compound	case	theory	remark	result
clean (110) surface of tantalum	Mo atom (in F4Mo; bonded to 4 F, and to 2 Ta of the surface) of reacted MoF6 (split into F4Mo (on Ta) and 2 × F (on Ta)), coverage 0.81 × 10¹⁴ cm⁻²	RPBE ΔSCF on r²SCAN+rVV10 geometries	not checked against measurements; other products may be lower; less sure for a transition metal in a compound	XPS chemical shift of Mo 3d5/2 vs. Mo bonded to 6 F in MoF$_6$(g) (adsorbate-free surface work function added) -10.06 eV
clean (111) surface of rhodium	Mo atom (bonded to 5 Cl, and to 3 Rh of the surface) of intact adsorbed MoCl5, coverage 1.01 × 10¹⁴ cm⁻²	RPBE ΔSCF on r²SCAN+rVV10 geometries	not checked against measurements; includes a rearrangement of the slab; about the mean of a spin-split line; less sure for a transition metal in a compound	vacuum-referenced Mo 3d5/2 binding-energy shift from Mo bonded to 6 C in gas-phase molybdenum hexacarbonyl (using the adsorbate-free surface's work function) -1.14 eV
clean (110) surface of molybdenum	Mo atom (bonded to 6 C, and to 4 Mo of the surface) of intact adsorbed Mo(C6H6)2, coverage 0.89 × 10¹⁴ cm⁻²	RPBE ΔSCF on r²SCAN+rVV10 geometries	not checked against measurements; partly dissociated, with a bond stretched by over 18%; less sure for a transition metal in a compound	XPS chemical shift of Mo 3d5/2 vs. Mo bonded to 12 C in Mo(C$_6$H$_6$)$_2$(g) (adsorbate-free surface work function added) -0.48 eV
clean C54-TiSi$_2$(001) slab	Mo atom (bonded to O and 4 Cl, and to 2 Si and Ti of the surface) of intact adsorbed MoOCl4, coverage 0.64 × 10¹⁴ cm⁻²	RPBE ΔSCF on r²SCAN+rVV10 geometries	not checked against measurements; the thin slab distorts; the surface is metastable, as it has a lower form; partly dissociated, with a bond stretched by over 18%; at best metastable, as a reacted form is lower; about the mean of a spin-split line; less sure for a transition metal in a compound	ΔBE(Mo 3d5/2) vs. Mo bonded to O and 4 Cl in MoOCl$_4$(g) (adsorbate-free surface work function added) -7.50 eV
clean rutile TiO$_2$(110) surface	Mo atom (in F4Mo; bonded to 4 F, and to 2 O of the surface) of reacted MoF6 (split into F4MoO (with O from the slab, on O and Ti) and 2 × F (on Ti)), coverage 0.87 × 10¹⁴ cm⁻²	r²SCAN ΔSCF on r²SCAN+rVV10 geometries	not checked against measurements; other products may be lower; less sure, as electrons probably drifted into a level that the hole pulls down; less sure for a transition metal in a compound	Mo 3d5/2 BE shift from Mo with 6 bonded F neighbors in MoF$_6$ vapor -4.67 eV; Mo 3d5/2 core-level shift minus its initial-state part, relative to Mo bonded to 6 F in gas-phase MoF$_6$ -1.88 eV
hydroxylated monoclinic HfO$_2$(001) surface (7.6 bridging OH/nm²)	Mo atom (bonded to 6 F, and to O of the surface) of intact adsorbed MoF6, coverage 0.95 × 10¹⁴ cm⁻²	PBEsol ΔSCF on r²SCAN+rVV10 geometries	not checked against measurements; at best metastable, as a reacted form is lower; less sure, as electrons probably drifted into a level that the hole pulls down; less sure for a transition metal in a compound	Mo 3d5/2 BE shift from Mo with 6 bonded F neighbors in MoF$_6$ vapor -3.76 eV
α-cristobalite SiO$_2$ (101) with silanol number α$_{OH}$ = 4.9 nm⁻² (single silanols)	Mo atom (bonded to 5 Cl, and to O of the surface) of intact adsorbed MoCl5, coverage 0.61 × 10¹⁴ cm⁻²	HSE06 ΔSCF on r²SCAN+rVV10 geometries	not checked against measurements; about the mean of a spin-split line; less sure for a transition metal in a compound	Mo 3d5/2 XPS binding-energy shift relative to Mo bonded to 6 C in gas-phase molybdenum hexacarbonyl 4.17 eV
fluorinated hexagonal (wurtzite) ZnO(10$\bar{1}$0) with a surface F density of 11.9 nm⁻²	Mo atom (bonded to 2 O and 2 Cl, and to O and F of the surface) of intact adsorbed MoO2Cl2, coverage 0.75 × 10¹⁴ cm⁻²	r²SCAN ΔSCF on r²SCAN+rVV10 geometries	not checked against measurements; the surface is metastable, as it has a lower form; partly dissociated, with a bond stretched by over 18%; at best metastable, as a reacted form is lower; a bond of the surface opens; less sure, as electrons probably drifted into a level that the hole pulls down; functionals disagree widely; less sure for a transition metal in a compound	ΔBE(Mo 3d5/2) vs. Mo bonded to 2 O and 2 Cl in MoO$_2$Cl$_2$(g) -0.46 eV; screening part of the molybdenum 3d5/2 core-level shift measured from Mo with 2 O and 2 Cl bonded neighbours in MoO$_2$Cl$_2$ vapour -1.94 eV